First-principles data

| crystal | space group | theory | crystallographic density D_x [g/cc] | mean NN distance [Å] | lattice parameter along the a axis [Å] | c lattice constant [Å] | average Cr-site bond length (6 nearest neighbors) [Å] |
|---|---|---|---|---|---|---|---|
| ordered Hf0.5Zr0.5Cr2N3 | P3m1 | DFT-PBEsol | 8.144 | 2.092 | 3.063 | 14.10 | 2.085 |